Within DFT-HSE06, Tl2MoO2S2 (C2/c) (at the lattice parameters of K2MoO2S2) is found to have a lowest optical-branch frequency at the BZ center (negative for an imaginary mode) of 21.26 cm^-1.
Within DFT-r2SCAN, GaAl3N3As (Cm) (external pressure of 8 GPa) is found to have a lowest optical-branch frequency at the BZ center (negative for an imaginary mode) of 107.0 cm^-1.
Within PET-OMAD-S (machine-learned potential), Ge8Si7C (R3m) is found to have a lowest optical-branch frequency at the BZ center (negative for an imaginary mode) of 37.29 cm^-1.
Within DFT-r2SCAN, KAg2Cu3P2 (R-3m) is found to have a lowest optical-branch frequency at the BZ center (negative for an imaginary mode) of 69.34 cm^-1.
Within DFT-r2SCAN, 211 MAX phase Ta2AlC (biaxial ε_∥ = -1.2%, (10-10) plane) is found to have a lowest optical-branch frequency at the BZ center (negative for an imaginary mode) of 68.17 cm^-1.
Within DFT-r2SCAN, V2SiMoC4 (P3m1) (biaxial ε_∥ = -1.5%, (0001) plane) is found to have a lowest optical-branch frequency at the BZ center (negative for an imaginary mode) of 73.81 cm^-1.
TaTi3Si4 (Pm) was studied in DFT-PBEsol, where its lowest optical-branch frequency at the BZ center (negative for an imaginary mode) equals 141.4 cm^-1, its λ_e-ph equals 0.351 and its electronic mean free path ℓ at 300 K equals 6.062 nm.
Within DFT-PBEsol, ZrScRh10 (C2/m) is found to have a lowest optical-branch frequency at the BZ center (negative for an imaginary mode) of 94.64 cm^-1.